DFT results

Q: What does DFT (r2SCAN) give for H interstitial near the amorphous ZrO2/amorphous Al2O3 interface (0.6 Å into the amorphous Al2O3 from interface 1, bonded to 1 O at charge +1, bonded to 2 Zr at charge -1) (remark: one site in one model; shallow levels aren't counted)?
A: The q(E_F = E_VBM), a-ZrO2 is 1 e and the thermodynamically stable charge state for E_F at the a-ZrO2 CBM is -1 e.